Calculated properties

1. Sc2TiSb2S8 (C2/m): HSE06+D3 calculated bandgap energy 1.52 eV
2. MnS (R-3m): hybrid DFT (HSE06) calculated bandgap energy 3.18 eV
3. Rb4Ti2NH2OF15 (P1): hybrid DFT (HSE06) calculated bandgap energy 4.65 eV
4. In3Te4I (C2): hybrid DFT (HSE06) calculated bandgap energy 1.64 eV
5. LiMnP (Pnma): hybrid DFT (HSE06) calculated bandgap energy 1.49 eV
6. SnTeO4 (C2/c): r2SCAN+rVV10 calculated bandgap energy 2.54 eV
7. LiMnSBr (Pmn21): r2SCAN+U+rVV10 calculated bandgap energy 3.40 eV
8. CuAlW2N4 (Pnnm): hybrid DFT (HSE06) calculated bandgap energy 1.58 eV
9. PtSb2S4 (P21/c): r2SCAN+rVV10 calculated bandgap energy 0.61 eV
10. LiB3O2N2 (P-4m2): hybrid DFT (HSE06) calculated bandgap energy 6.54 eV
11. Ga2GeSb (I-42d): hybrid DFT (HSE06) calculated bandgap energy 0.00 eV
12. Cs7(CN)Br6 (R3): hybrid DFT (HSE06) calculated bandgap energy 5.81 eV